DFT results

Compound & Functional & Remark & Adatom–W bond length (shortest) at the lowest-barrier diffusion transition state [angstrom] & Adatom height at the transition state of the easiest hop, relative to the clean surface's outermost atom [angstrom] & Bader charge at the transition state of the lowest-barrier hop [e] & Absolute Hirshfeld spin moment of the adatom at the saddle point of the easiest hop [μB] \\
\hline
a single Cu adatom on W(110) with Zr in a quarter of its top layer & r²SCAN+rVV10 & the added element's arrangement is assumed & 2.38 & 1.90 & -0.27 & 0.00 \\